Computed values

When an In atom (bonded to 6 O at 2.03 to 2.36 Å; bonded to the added O; 0.9 Å into the amorphous In3GaZn2O8 from the interface) at interstitial O (charge -2; 0.7 Å into the amorphous HfO2 from the interface) in a stack of amorphous HfO2 on amorphous In3GaZn2O8 is calculated with HSE06 hybrid DFT (remark: one small model of the interface; includes a wider rearrangement of the stack), the indium partial atomic charge (IAO scheme, ground state) is 1.16 e.
When an In atom (bonded to 5 O at 2.07 to 2.44 Å; 5.2 Å from the defect's centre; 0.6 Å into the amorphous Al2O3 from the interface) at an O vacancy with added H (charge +3; 0.9 Å into the amorphous In3GaZn2O8 from the interface) in a stack of amorphous In3GaZn2O8 capped with amorphous Al2O3 is calculated with HSE06 hybrid DFT (remark: one small model of the interface; includes a wider rearrangement of the stack; atoms move off their sites; the passivant doesn't stay bonded at the defect), the indium partial atomic charge (IAO scheme, ground state) is 1.33 e.
We ran HSE06 hybrid DFT on an In atom (bonded to 5 O at 2.06 to 2.19 Å; 2.3 Å from the defect's centre; 2.1 Å into the amorphous InGaZn4O7 from the interface) at an O vacancy (charge 0; 1.4 Å into the amorphous InGaZn4O7 from the interface) in a stack of amorphous Al2O3 on amorphous InGaZn4O7 (remark: one small model of the interface) and found that its indium partial atomic charge (IAO scheme, ground state) is 1.03 e.